We ran r²SCAN on TbPdAs (Pnma) and found that its density is 9.76 g/cm³, its energy above competing phases is -5 meV/atom and its states at Fermi level is 0.02 per eV per atom.
We ran r²SCAN on Sn7Be16FeGe8As32 (P-4) and found that its density is 5.00 g/cm³, its energy above competing phases is 30 meV/atom, its cohesive energy is 3.51 eV/atom and its states at Fermi level is 0.09 per eV per atom.
We ran r²SCAN on Zn2BaO3 (Cmc2_1) and found that its density is 5.85 g/cm³, its energy above competing phases is 8 meV/atom and its cohesive energy is 4.27 eV/atom.
We ran r²SCAN on CuGePSe (Pmm2) (spin polarisation off) and found that its density is 5.00 g/cm³ and its states at Fermi level is 0.117 per eV per atom.
When Ba2NCl (R-3m) is calculated with r2SCAN+rVV10, the density is 4.93 g/cm³, the energy above competing phases is -54 meV/atom and the cohesive energy is 4.30 eV/atom.
When Ba3H5I (R3m) is calculated with r2SCAN+rVV10, the density is 4.41 g/cm³, the energy above competing phases is 65 meV/atom and the cohesive energy is 3.08 eV/atom.
We ran r2SCAN+rVV10 on orthorhombic ZnAs and found that its density is 6.08 g/cm³, its energy above competing phases is 7 meV/atom and its cohesive energy is 2.56 eV/atom.
We ran r²SCAN on PdMgCa (Pnma) and found that its density is 4.24 g/cm³, its energy above competing phases is -23 meV/atom, its cohesive energy is 3.24 eV/atom and its states at Fermi level is 0.40 per eV per atom.
We ran r2SCAN+rVV10 on Cu2GeTeS2 (Imm2) and found that its density is 5.27 g/cm³, its energy above competing phases is 25 meV/atom and its cohesive energy is 3.79 eV/atom.
We ran r2SCAN+rVV10 on InHgCuTe3 (I-42d) and found that its density is 6.72 g/cm³, its energy above competing phases is 2 meV/atom and its cohesive energy is 2.78 eV/atom.
We ran r²SCAN on Hf3LiAs4 (P2/c) and found that its density is 8.87 g/cm³, its energy above competing phases is -9 meV/atom, its cohesive energy is 5.09 eV/atom and its states at Fermi level is 0.25 per eV per atom.
When Ti2N (P4/nmm) is calculated with r²SCAN, the density is 4.98 g/cm³, the energy above competing phases is 86 meV/atom, the cohesive energy is 6.09 eV/atom and the states at Fermi level is 0.46 per eV per atom. Measurements on Ti2N (P42/mnm) find a density of 4.913 g/cm³ (X-ray density).
When NiCN2 (R-3m) is calculated with r2SCAN+rVV10, the density is 4.22 g/cm³, the energy above competing phases is 31 meV/atom and the cohesive energy is 5.55 eV/atom.
We ran r²SCAN on PtGe15Te8Se8 (P1) and found that its density is 5.92 g/cm³, its energy above competing phases is 121 meV/atom and its cohesive energy is 3.27 eV/atom.
We ran r²SCAN on AlGa24Co11 (I4/mmm) and found that its density is 7.25 g/cm³, its energy above competing phases is 53 meV/atom, its cohesive energy is 3.60 eV/atom and its states at Fermi level is 0.42 per eV per atom.
When ScPtP (Pnma) is calculated with r²SCAN, the density is 9.50 g/cm³, the energy above competing phases is -10 meV/atom, the cohesive energy is 5.72 eV/atom and the states at Fermi level is 0.05 per eV per atom.
We ran r2SCAN+U on Mo16Y15LaO48 (Cm) and found that its density is 6.30 g/cm³ and its energy above competing phases is 2 meV/atom.
We ran r²SCAN on AlB2-type ZrB2 (P6/mmm) (no spin) and found that its density is 6.07 g/cm³, its cohesive energy is 7.07 eV/atom and its states at Fermi level is 0.092 per eV per atom. Measurements on ZrB2 (P6/mmm) find a density of 6.1 g/cm³ (pore-free) and a cohesive energy of 484.15 kcal/mol (derived from the formation enthalpy).
When SnTe3 (P21/m) is calculated with optB86b-vdW, the density is 6.29 g/cm³, the energy above competing phases is 81 meV/atom and the states at Fermi level is 0.20 per eV per atom.
We ran r²SCAN on Ni2Si3 (P-3m1) and found that its density is 5.39 g/cm³, its cohesive energy is 4.86 eV/atom and its states at Fermi level is 0.43 per eV per atom.
When HgLiAsO4 (I-4) is calculated with r²SCAN, the density is 5.59 g/cm³, the energy above competing phases is 39 meV/atom and the cohesive energy is 3.67 eV/atom.
When MgP2 (Pna2_1) is calculated with r²SCAN, the density is 2.07 g/cm³, the energy above competing phases is 63 meV/atom and the cohesive energy is 3.31 eV/atom.
We ran PBEsol on MgB7 (Imma) and found that its density is 2.66 g/cm³ and its energy above competing phases is -36 meV/atom. When it is measured, the density is 2.59 g/cm³ (MgAlB14 type, powder).
When BaGd2O4 (Pnma) is calculated with r²SCAN, the density is 7.57 g/cm³, the energy above competing phases is -32 meV/atom and the cohesive energy is 6.54 eV/atom.
We ran r²SCAN on Fe5ZrSi3 (P4/mmm) and found that its density is 6.45 g/cm³, its energy above competing phases is 13 meV/atom, its cohesive energy is 5.18 eV/atom and its states at Fermi level is 0.42 per eV per atom.
When SrPrCuSe3 (Pnma) is calculated with r2SCAN+rVV10, the density is 5.70 g/cm³ and the energy above competing phases is -11 meV/atom.
We ran r2SCAN+U on Ni2NbBO6 (Pnma) and found that its density is 5.38 g/cm³ and its energy above competing phases is -14 meV/atom.
We ran r2SCAN+rVV10 on Sn15Cd16CrAs24P8 (P1) and found that its density is 5.46 g/cm³, its energy above competing phases is 28 meV/atom, its cohesive energy is 2.96 eV/atom and its states at Fermi level is 0.00 per eV per atom.
We ran r²SCAN on La4SrBaO8 (Pmc2_1) and found that its density is 6.22 g/cm³, its energy above competing phases is 24 meV/atom and its cohesive energy is 6.45 eV/atom.
When pyrochlore Ir2Y2O7 is calculated with PBEsol, the density is 8.67 g/cm³, the energy above competing phases is -17 meV/atom and the states at Fermi level is 0.58 per eV per atom.
When Ta8Lu7TlO32 (C2) is calculated with r2SCANh, the density is 9.57 g/cm³ and the energy above competing phases is 4 meV/atom.
When CdPd3O4 (Pm-3n) is calculated with r²SCAN, the density is 8.62 g/cm³, the energy above competing phases is -1 meV/atom, the cohesive energy is 3.85 eV/atom and the states at Fermi level is 0.14 per eV per atom.